ωB97X-D3(BJ) predicts that the reactant complex (RC) for the ligand-exchange reaction NiHCl + BH3 → NiH2 + BH2Cl in the gas phase (triplet state) has a length of the Ni–Cl bond that is cleaved in the reaction of 2.09 Å, a Mayer bond index of the Ni-Cl bond that the reaction cleaves of 1.12, a length of the B–H bond that is cleaved in the reaction of 1.28 Å, a Mayer bond index of the B-H bond that the reaction cleaves of 0.68, a nickel–hydrogen distance for the bond that the reaction forms of 1.78 Å and a Ni–H Mayer BO (bond made in the reaction) of 0.31.
rev-vdW-DF2//r2SCAN+rVV10 predicts that the etch step (*N)SiF3 + HF(g) + HF(g) → *NH + HF(g) + SiF4(g) (HF breaking the last Si-N back bond, with a second HF as the proton's relay; once the site has reacted with 2 HF) on amorphous Si3N4 with 4.3 NH2 and 4.3 NH per nm² (at a site where one Si atom starts bonded to F at 1.58, F at 1.58, F at 1.58, N at 1.67 Å, 1.16 nm² cell) (remark: not checked against measurements; a proton is already shared or passed in the adsorbed state; one patch of a glass that a learned potential made; one site of one small amorphous model; the surface is metastable, as it has a lower form) has a ΔEco-ads of the two molecules prior to reaction (negative means binding) of -1.66 eV.
PBEsol on r2SCAN geometries gives Pt substituting for Nb in amorphous Ni60Nb40 (site-averaged) (remark: not checked against measurements; a learned potential made the glass; only 2 sites gave a value) a substitution energy relative to bulk Pt and bulk Nb of -0.75 eV.
PBEsol predicts that an unsupported 0.4-nm-thick nanosheet with (111) faces, made of Ni (nickel) (Fm-3m, cubic) (conduction along [10-1] at 300 K, 2 atomic planes thick) (remark: not checked against measurements) has a ballistic-limit G/W (chemical potential shift Δμ = -0.2 eV) of 9.41 G₀/nm, a ballistic-limit G/W (chemical potential shift Δμ = -0.1 eV) of 9.30 G₀/nm, a ballistic-limit G/W (chemical potential shift Δμ = +0.1 eV) of 9.72 G₀/nm and a ballistic-limit G/W (chemical potential shift Δμ = +0.2 eV) of 9.88 G₀/nm.
PBEsol on HSE06 geometries gives the Hf_In–V_In center in bixbyite indium oxide (charge -1, spin 1/2, on the In site with 6 O at a mean 2.18 Å and the In site with 6 O at a mean 2.19 Å, about C1 symmetry, nucleus: In with 6 O at 2.10 to 2.27 Å, 2.22 Å from the atom with the most spin) (remark: this charge is never the stable one; the isotropic part lacks core polarization) an A_iso(¹¹⁵In) of -88.8 MHz and an anisotropic ¹¹⁵In hyperfine interaction constant b (A∥ = a + 2b) of -2.32 MHz.
PBEsol on r2SCAN geometries predicts that the recoil ejection of F from the surface of reconstructed clean m-HfO2(001) surface, subsequently with O exchanged for 2 F (5.7 per nm²) (outward normal impulse on an outermost fluorine atom bound to 1 surface hafnium atom, 1.06 nm² simulation cell at 0 K) (remark: not checked against measurements) has an energy required to fully detach neutral F without re-optimisation of any atomic positions of 7.58 eV.
HSE06 on r2SCAN geometries gives SrTiO3 in the cubic Pm-3m structure with 12.5% of the Ti atoms replaced by Si (2.1×10²¹ cm⁻³) (periodically repeated neutral dopants, lattice constants fixed at the undoped r2SCAN values, no SOC) (remark: not checked against measurements) a doping-induced valence band edge shift (aligned at the host cores) of 0.119 eV, a spectral weight retained by the valence band edge of 99 %, a Si share of the VB edge of 0.0 %, a ΔE_CBM (doped minus undoped, host cores aligned) of 0.052 eV, a conduction-band-edge spectral weight after doping of 76 % and a Si-projected weight of the conduction-band edge of 0.0 %.
HSE06 gives the Te_Si–C_i center in c-silicon (overall spin moment 1 μB when the defect charge is +1, 0 μB when it is 0) (remark: such values missed their lab check) an E(q = +1, Req of q = 0) − E(q = +1, Req of q = +1) of 0.10 eV, a Huang–Rhys factor in charge state +1, starting from the geometry of charge state 0 of 3.8, an effective harmonic phonon energy of the q = +1 potential energy curve in the +1/0 configuration coordinate diagram of 27 meV, an E(q = 0, Req of q = +1) − E(q = 0, Req of q = 0) of 0.10 eV, a Huang–Rhys factor in charge state 0, starting from the geometry of charge state +1 of 3.7 and an effective harmonic phonon energy of the q = 0 potential energy curve in the +1/0 configuration coordinate diagram of 27 meV.
HSE06-D3(BJ)//r2SCAN+rVV10 gives the reaction Si2H6(g) → SiH3* + SiH3* (dissociative adsorption; SiH3 goes to the N atom and SiH3 to the Al atom) at two bonded surface atoms (bare Al and bare N) on AlN(11-20) (clean surface) (slab area 1.07 nm² per cell) (remark: r2SCAN+rVV10 missed its lab check on barriers; a higher saddle may lie on the way) an intrinsic activation energy (adsorbed state to transition state) of 0.46 eV, a transition-state energy relative to the separated reactants of -1.56 eV and a barrier ΔE‡ to the back reaction of 1.00 eV.
r²SCAN predicts that an O atom (bonded to 2 In and 1 Ga; to 3 In and 1 Ga without the defect; 1.62 Å from the defect) at interstitial H (charge +1; as a hydroxyl; nearest metals In at 2.5 Å, Ga at 2.5 Å, In at 2.6 Å, In at 2.7 Å and Zn at 2.8 Å) in amorphous mixed oxide of indium, gallium and zinc in the atomic proportions 3:1:2 (remark: not checked against measurements; a learned potential made the glass; without the cell's charged background, about 0.2 eV higher per unit of positive charge; with the core hole its sign may differ) has an initial-state O 1s core-level binding energy shift relative to the O average in the defect-free film of -0.34 eV and an initial-state contribution to the O 1s binding energy shift, referenced to the same atom with no defect present of -0.07 eV.
r2SCAN+rVV10 predicts that the 8-formula-unit CaTiO3 perovskite supercell with 6 Pb substituted for Ca (orthorhombic Pmm2, single special quasirandom structure, stress-free, pseudocubic axes a ≤ b ≤ c) (remark: this method missed its lab check; functionals give different forms of the perovskite cell; the cell is polar, so this may be a frozen ferroelectric's response) has a soft phonon frequency for polarization along a of 73 cm-1, a soft-mode frequency along the b axis of 93 cm-1, a soft TO mode frequency for E ∥ c of 132 cm-1, a Δε_soft/ε_ion along a of 0.12, a soft-mode dielectric strength normalised to the sum over all polar phonons (E ∥ b) of 0.25 and a proportion of the ionic dielectric response along c arising from the soft phonon of 0.12.
rev-vdW-DF2 predicts that the sublimation 1/2 In2(C5H10N)2(Me)4(s) → InC7H16N(g) (C5H10N has SMILES [NH-]C1CCCC1) (molecular crystal, space group P21, hypothetical packing copied from the Al analogue) (remark: this method missed its lab check on differences between like compounds; the real compound may be bridged, and far less volatile) has a ΔE_ZPE (gas minus crystal) of -6.4 kJ mol⁻¹.
r²SCAN gives C diffusion along the coherent interface of Rh(111) with Ru(0001) (coincidence lattice with 1:1 surface cells, θ = 0°, ε(Ru) = -0.6%, -0.6%) (remark: this method missed its lab check; an idealized interface) a diffusion barrier of interstitial C along [-101] of 1.55 eV and a diffusion barrier of interstitial C along [1-21] of 1.55 eV.
r2SCAN+rVV10//rev-vdW-DF2 gives the elementary step CH3CHCH* → CH3CCH* + H* on D0₂₃-type ZrAl3(110) with Al termination (remark: not checked against measurements) a reaction energy with each species adsorbed separately of -0.15 eV.
rev-vdW-DF2 predicts that the band of the bend of CH bonded to two C and two Ru (the 3rd highest in wavenumber of 3 such; 2 modes per cell) at the reacting site after the step RuCp2 → C10H9Ru* + H* (RuCp2 dissociates at a C-H bond of a ring) on Ru(0001) with no preadsorbed species (supercell cross-section 1.0 nm²) (remark: not checked against measurements; the product may have lower forms) has an integrated IR absorption intensity per cell, polarised along the surface normal of 8.3 km/mol.
r²SCAN predicts that a Ga atom (bonded to 4 O; 3.91 Å from the defect) at an O vacancy with one H 2.6 Å away (charge -1; as H on metal; the missing O was bonded to 3 In; the metals nearest to the vacant site are In at 1.6 Å, In at 2.2 Å, In at 2.5 Å, In at 2.8 Å and Ga at 3.0 Å) in amorphous InGaO_x (In/Ga = 3/1) (remark: not checked against measurements; a learned potential made the glass; it may ionize in a larger cell; metals trap two of the electrons, and in HSE06 such forms are almost never as stable as charge +1; without the cell's charged background, about 0.2 eV higher per unit of positive charge; with the core hole its sign may differ) has an initial-state Ga 1s core-level binding energy shift relative to the Ga average in the defect-free film of 0.06 eV and an initial-state contribution to the Ga 1s binding energy shift, referenced to the same atom with no defect present of 0.10 eV.
PBEsol on r2SCAN geometries gives La migration by the vacancy mechanism in NbN (P-6m2) (on Nb's site, paired with a vacancy of Nb, rich limits set by the pure elements or spontaneous vacancies, ignoring other compounds) (remark: the same calculation in r2SCAN missed its lab check; diffusion in real samples may be far faster) an Ea for diffusion, equilibrium cv, Nb-rich of 5.71 eV and an Ea for diffusion, equilibrium cv, N-rich of 3.05 eV.
binary-encounter-Bethe (BEB) theory on G0W0 levels//ωB97X-D3(BJ) predicts that gaseous Y(NEtMe)2(OH) (name: bis(ethylmethylamido)(hydroxo)yttrium) (remark: not checked against measurements) has a total electron impact ionisation cross-section at 8 eV of 0.136 Å², a total electron impact ionisation cross-section at 10 eV of 1.03 Å², a total electron impact ionisation cross-section at 12 eV of 2.41 Å², a total electron impact ionisation cross-section at 15 eV of 5.72 Å², a total electron impact ionisation cross-section at 20 eV of 12.5 Å² and a total electron impact ionisation cross-section at 30 eV of 21.9 Å².
ωB97M-V//ωB97X-D3(BJ) predicts that the protolytic elimination of HI from TiFI3 + HF to form TiF2I2 in the gas phase (remark: this method missed its lab check on activation energies) has an activation enthalpy at 298 K relative to the separated reactants on the singlet surface of 29.4 kJ mol⁻¹.
rev-vdW-DF2//r2SCAN+rVV10 gives the etch step (*C)3CH + F(g) → (*C)3C• + HF(g) (F• taking H) on diamond(111) with every top-layer C capped by a single H (0.88 nm^2 surface supercell) (remark: not checked against measurements; its electronic state is in doubt; the gas has taken charge in one state, which semilocal DFT tends to put too low) an adsorption energy before reaction (negative if bound) of -1.97 eV.
PBE0-D3(BJ)/SMD//B3LYP-D4 gives the aqueous cleavage of the Si-O bond of Si(OH)3-OC(O)CH3 (a cluster model of deposited SiO2) by F⁻ (explicit solvation by 3 further H2O, 1 mol dm⁻³ etchant, by an associative mechanism) (remark: this method missed its lab check) a Gibbs free energy of the reactant complex relative to the separated reactants at 25 °C of 1.8 kJ mol⁻¹, a ΔG_TS1 relative to the sum of the isolated reactants (Si–F bond making, T = 25 °C) of 32.2 kJ mol⁻¹, a ΔG of the adduct intermediate with respect to the separate reactants at 25 °C of -7.7 kJ mol⁻¹, a G(TS2) − G(separated reactants) for the Si–O bond-breaking step at 25 °C of -3.5 kJ mol⁻¹ and a Gibbs free energy of the product complex relative to the separated reactants at 25 °C of -30.1 kJ mol⁻¹.
r2SCAN on HSE06 geometries predicts that the P_Si–V_C center in 3C-silicon carbide (3C polytype, charge +2, spin 1/2, about C3v symmetry, nucleus: C with 1 P at 1.82 Å and 3 Si at 1.91 Å, 1.82 Å from the atom with the most spin, mean of 3 alike) has an integrated spin magnetization in the atom's Voronoi volume of 0.050 electrons.
harmonic transition-state theory on optB88-vdW//rev-vdW-DF2 predicts that the reaction Ir(EtCp)(chd)* + H* → Ir(chd)* + EtCpH* on Ir(211) precovered with 5.5 H per nm² (1.82 nm² cell, EtCpH: 1-ethylcyclopentadiene, chd: 1,3-cyclohexadiene) (remark: the same calculation in rev-vdW-DF2 missed its lab check on clean surfaces' barriers; an adsorbate's ring lies on the surface, and has nearly left its metal; may be too fast, as any rise to the separated fragments isn't counted) has a log10 of the forward rate constant in s⁻¹ at 200 °C, per site at unit coverages of -2.5, a log10 of the forward rate constant in s⁻¹ at 300 °C, per site at unit coverages of 0.4 and a log10 of the forward rate constant in s⁻¹ at 400 °C, per site at unit coverages of 2.5.
rev-vdW-DF2 predicts that an ordered monolayer of the carboxylic acid C19H38O2 (R-COOH → RCOO* + ½ H2, R = octadecyl) on bare (0001)-oriented cobalt surface (molecules packed at 3.81 per nm², 1 to a cell) (remark: this kind of calculation missed its lab check; such changes were mostly too negative) has a work-function modification Δϕ due to the coating of -1.41 eV.
DD-PBE0 on HSE06 geometries gives the Ir_i defect in zinc-blende gallium arsenide (F-43m, cubic) (charge +2, spin 1/2, about Cs symmetry, nucleus: As with 4 Ga at 2.45 to 2.46 Å, 6.16 Å from the atom with the most spin, mean of 2 alike) (remark: the isotropic part lacks core polarization) a Fermi contact hyperfine constant of ⁷⁵As of 40.6 MHz and a ⁷⁵As anisotropic HFCC (A∥ − A_iso)/2 of 6.21 MHz.
RPBE//rev-vdW-DF2 predicts that the reaction Al(CH3)2Cl* → Al(CH3)Cl* + CH3* on Al-terminated γ-TiAl(110) precovered with 3.7 CH3CH(CH3)O per nm² (cell cross-section 1.37 nm^2) (remark: an adsorbed state may be short-lived; the layer rearranges into a higher form than its reference, and a lower one may exist; the search may have missed a lower arrangement of the layer; no saddle, as the path falls straight to the products; the reactant is unbound in this method, so this means little) has a peak energy of the proposed reaction pathway with respect to the adsorbed reactant of 1.29 eV.
HSE06 predicts that an O interstitial near the Al2O3/Al0.25Ga0.75N(0001) interface (5.4 Å into the Al0.25Ga0.75N from interface 2, the N face, (000-1), of Al0.25Ga0.75N against Al2O3, bonded to 2 Al + 2 Ga at charge +2, bonded to 2 Al + 1 N at charge 0) (remark: one site in one model; the defect moves or rebonds away from this site) has a net spin magnetic moment in charge state +1 of 1 Bohr magnetons, a minimum bond length at the O atom (O–Al bond), charge state +1 of 1.904 Å, an IAO charge on the oxygen atom (q = +1) of -0.77 e and a largest atomic Hirshfeld spin population, on N, charge state +1 of 0.50 Bohr magnetons.
HISS gives As on Si's site near the interface of SiO2 on Si0.75Ge0.25(001) strained to Si (1.2 Å into the amorphous SiO2 from interface 1, at a site bonded to 4 O) (remark: one site in one model; includes a wider rearrangement of the stack; the defect moves or rebonds away from this site; the same calculation in HSE06 missed its lab check) an energy of the 0/-1 transition level relative to the valence-band edge of Si0.75Ge0.25 of 0.60 eV.
DD-r2SCAN predicts that a vacancy of O next to a vacancy of Zr in HfZrO4 (Pc) (on the O site with 1 Hf + 2 Zr neighbours at a mean 2.11 Å, net spin 1 μB at charge -1 and 0 μB at charge -2) (remark: one charge is never the lowest (negative U); the host also self-traps holes; such values missed their lab check) has a vertical emission energy for radiative hole capture at charge state -2 of 0.44 eV and a vertical hole photoionization energy of the defect in charge state -1 of 3.34 eV.
HSE06 gives a vacancy on a Si site near the interface of pseudomorphic Ge on (001) Si (site bonded to 2 Ge + 2 Si, 0.7 Å into Si from interface 1) (remark: one site in one model; shallow levels aren't counted; a nearby site is lower; a lower state of another sort isn't counted) a stable charge state at the Ge VBM of -1 e and a stable charge state at the Ge CBM of -2 e.
HSE06-D3(BJ)//r2SCAN+rVV10 predicts that the etch step (*O)SiF3 + HBr(g) → *OH + SiBrF3(g) (HBr breaking the last Si-O back bond; once the site has reacted with 2 HF) on α-cristobalite SiO2(101) surface with 4.9 single silanols/nm² (supercell cross-section 1.63 nm²) (remark: r2SCAN+rVV10 missed its lab check on barriers; a higher saddle may lie on the way; the saddle covers only a later part of the step) has a barrier height ΔE‡ above the adsorbed pre-reaction complex of 1.33 eV.
r²SCAN gives an O atom (bonded to 3 Zn; 3.68 Å from the defect) at interstitial H (charge +1; as a hydroxyl; nearest metals Zn at 2.3 Å, Zn at 2.4 Å, Ga at 2.5 Å, Zn at 2.8 Å and Zn at 3.0 Å) in amorphous Ga-Zn oxide (Ga:Zn = 1:2) (remark: not checked against measurements; a learned potential made the glass; without the cell's charged background, about 0.2 eV higher per unit of positive charge; with the core hole its sign may differ) an initial-state O 1s core-level binding energy shift relative to the O average in the defect-free film of -0.68 eV and an initial-state contribution to the O 1s binding energy shift, referenced to the same atom with no defect present of -0.09 eV.